Simulation summary

NaFeS₃ (space group R3̄), biaxially strained by -1% in the (0001) plane / PET-MAD-S 1.6 (machine-learned potential) (remark: doubtful: it relaxed to a cell whose proportions differ from the given one's by over 8%) / atomic volume 18.7 Å³ per atom
HgZnSTe (space group I2₁2₁2₁) / Stillinger-Weber (force field) / atomic volume 26.5 Å³ per atom